Calculations on interstitial H in amorphous In-Ga-Sn oxide (In:Ga:Sn = 4:1:1) with DD-PBE0 + transition-state theory with r2SCAN prefactors (remark: a learned potential made the glass; the activation energy is too high, to judge by measurements on In-Ga-Zn oxides) yield a σ$_{Ea}$ of the defect diffusion coefficient over samples, charge +1, 100 to 400 °C of 0.16 eV.